Simulation summary

* Si32P4O74 model of phosphosilicate glass with one phosphorus atom per eight silicon atoms, reaction P-O + HF → P-F + H-O of one molecule with one P-O bond, at one 1.59 Å bond picked for a low product, with the attacked P bonded to 4 O, and the leaving O to 2 P at an angle of 132° to the bond, at the transition state: r2SCAN+rVV10 (remark: the glass is a bond-switching model; other bonds change too; the highest of 2 saddles; the H passes by way of another atom; a higher saddle may lie on the way) interatomic distance from the attacked P center to the leaving-group O 2.54 Å, r(P_attacked–F_molecule) 1.52 Å, distance between the attacking molecule's fluorine and the transferring hydrogen 2.77 Å, distance between the leaving-group oxygen and the transferring hydrogen 1.71 Å
* Si28B6P4O75 model of BPSG with three B and two P for every 14 Si, reaction P-O + H2O → P-OH + H-O of one molecule with one P-O bond, in the product state for a representative 1.57 Å P–O bond, attacked P coordinated by 4 O, leaving O by 1 P and 1 Si at 127° to the bond: r2SCAN+rVV10 (remark: the glass is a bond-switching model) interatomic distance from the attacked P center to the leaving-group O 3.31 Å, r(P_attacked–O_molecule) 1.56 Å, distance between the attacking molecule's oxygen and the transferring hydrogen 3.96 Å, distance between the leaving-group oxygen and the transferring hydrogen 0.98 Å